Within DFT-r2SCAN, an In atom (bonded to 5 O; 3.19 Å from the defect) at interstitial H (charge -1; as a hydroxyl; nearest metals Zn at 2.5 Å, In at 2.5 Å, In at 2.7 Å, Zn at 2.7 Å and Zn at 2.8 Å) in amorphous InGaZnO4 (cooled at 270 K/ps) (remark: such values missed their lab check, which had only other elements; a learned potential made the glass; the structure isn't a minimum in HSE06; it may ionize in a larger cell; metals trap two of the electrons, and in HSE06 such forms are almost never as stable as charge +1; includes a lasting rearrangement of the glass) is found to have a ¹¹⁵In quadrupolar coupling constant C_Q of 293 MHz and an EFG asymmetry parameter η of 0.06.